When ordered MgSn0.5Si0.5P2 (space group I-4, No. 82) is calculated with HSE06 with spin-orbit coupling, the offset of the lowest direct bandgap above the fundamental bandgap (HSE06 hybrid functional with spin–orbit interaction) is 0.00 eV and the decrease in the HSE06 bandgap on including SOC is 0.01 eV. When Cu2SnS3 (space group Imm2, No. 44) is calculated with HSE06 with spin-orbit coupling, the offset of the lowest direct bandgap above the fundamental bandgap (HSE06 hybrid functional with spin–orbit interaction) is 0.00 eV and the decrease in the HSE06 bandgap on including SOC is 0.00 eV. When HgAl2Te4 (space group I-4, No. 82) is calculated with HSE06 with spin-orbit coupling, the offset of the lowest direct bandgap above the fundamental bandgap (HSE06 hybrid functional with spin–orbit interaction) is 0.00 eV and the decrease in the HSE06 bandgap on including SOC is 0.30 eV. When Ba3Hf2O7 (space group I4/mmm) is calculated with HSE06 with spin-orbit coupling, the offset of the lowest direct bandgap above the fundamental bandgap (HSE06 hybrid functional with spin–orbit interaction) is 0.03 eV and the decrease in the HSE06 bandgap on including SOC is 0.04 eV. We ran HSE06 with spin-orbit coupling on Cs2NiP2 (space group Cmcm, No. 63) and found that its offset of the lowest direct bandgap above the fundamental bandgap (HSE06 hybrid functional with spin–orbit interaction) is 0.34 eV and its decrease in the HSE06 bandgap on including SOC is 0.00 eV. When LuHfNbO6 (space group P-1, No. 2) is calculated with HSE06 with spin-orbit coupling, the offset of the lowest direct bandgap above the fundamental bandgap (HSE06 hybrid functional with spin–orbit interaction) is 0.03 eV and the decrease in the HSE06 bandgap on including SOC is 0.01 eV. When Ba2TiPoO6 (space group R3m, No. 160) is calculated with HSE06 with spin-orbit coupling, the offset of the lowest direct bandgap above the fundamental bandgap (HSE06 hybrid functional with spin–orbit interaction) is 0.03 eV and the decrease in the HSE06 bandgap on including SOC is 0.76 eV. When Cs2PtP2 (space group Cmcm, No. 63) is calculated with HSE06 with spin-orbit coupling, the offset of the lowest direct bandgap above the fundamental bandgap (HSE06 hybrid functional with spin–orbit interaction) is 0.19 eV and the decrease in the HSE06 bandgap on including SOC is 0.00 eV. We ran HSE06 with spin-orbit coupling on alpha-PdCl2 and found that its offset of the lowest direct bandgap above the fundamental bandgap (HSE06 hybrid functional with spin–orbit interaction) is 0.47 eV and its decrease in the HSE06 bandgap on including SOC is -0.01 eV. We ran HSE06 with spin-orbit coupling on Lu2ZnSe4 (space group Fd-3m) and found that its offset of the lowest direct bandgap above the fundamental bandgap (HSE06 hybrid functional with spin–orbit interaction) is 0.00 eV and its decrease in the HSE06 bandgap on including SOC is 0.17 eV. When CsAuTe (space group Cmcm) is calculated with HSE06 with spin-orbit coupling, the offset of the lowest direct bandgap above the fundamental bandgap (HSE06 hybrid functional with spin–orbit interaction) is 0.10 eV and the decrease in the HSE06 bandgap on including SOC is 0.04 eV. We ran HSE06 with spin-orbit coupling on BaCaSn (space group Pnma, No. 62) and found that its offset of the lowest direct bandgap above the fundamental bandgap (HSE06 hybrid functional with spin–orbit interaction) is 0.05 eV and its decrease in the HSE06 bandgap on including SOC is 0.06 eV. When MgSnP2 (space group I-42d) is calculated with HSE06 with spin-orbit coupling, the offset of the lowest direct bandgap above the fundamental bandgap (HSE06 hybrid functional with spin–orbit interaction) is 0.00 eV and the decrease in the HSE06 bandgap on including SOC is 0.01 eV. When K2PoO3 (space group P63) is calculated with HSE06 with spin-orbit coupling, the offset of the lowest direct bandgap above the fundamental bandgap (HSE06 hybrid functional with spin–orbit interaction) is 0.22 eV and the decrease in the HSE06 bandgap on including SOC is 0.42 eV. We ran HSE06 with spin-orbit coupling on Cs2NaLaP2 (space group P-4m2, No. 115) and found that its offset of the lowest direct bandgap above the fundamental bandgap (HSE06 hybrid functional with spin–orbit interaction) is 0.00 eV and its decrease in the HSE06 bandgap on including SOC is 0.01 eV. When CaMgCu2As2 (space group P4/nmm, No. 129) is calculated with HSE06 with spin-orbit coupling, the offset of the lowest direct bandgap above the fundamental bandgap (HSE06 hybrid functional with spin–orbit interaction) is 0.00 eV and the decrease in the HSE06 bandgap on including SOC is 0.08 eV.